crystal  system  functional  remark  result
ZnEt2 adsorbed on Ge(100)-(2×1), with one H on each dimer atom  undissociated, 0.78 molecules/nm²  r2SCAN+rVV10  at best metastable, as a reacted form is lower in r2SCAN+rVV10  E_def,surf 0.01 eV; E(adsorbate in adsorbed geometry) − E(relaxed free adsorbate) 0.01 eV; interaction energy (E_int) of the distorted fragments, adsorbate and surface -0.60 eV; nonlocal dispersion component of E_ads -0.37 eV
α-PbO2-type TiO2 with 2 N for O and 1 O vacancy in 8 formula units  most stable of the configurations tested, unstressed, P1 space group  HSE06 on r2SCAN+rVV10 geometries  not checked against measurements; the α-PbO2-type cell is partly reconstructed; the α-PbO2-type cell's phonons weren't tested  calculated band-gap energy 3.69 eV
amorphous Ta50C25N25 with one added Ag atom  relaxed from the largest voids, site-averaged  r²SCAN  this method missed its lab check; a learned potential made the glass; the glass settled further at some sites; single hops understate the barrier to diffusion  migration barrier of the lowest-energy single hop, relative to its starting site 1.85 eV; formation energy of the saddle-point configuration of the lowest-barrier hop, with μ_Ag = E(bulk Ag) 3.83 eV
reaction Ta(NH2)Cp(CO)* → Ta(NH2)(Cp)* + CO* on N-terminated ε-TaN(10-11)  -  r2SCAN+rVV10//rev-vdW-DF2  this method puts whole depositions too far uphill  ΔrE for separately adsorbed species 0.88 eV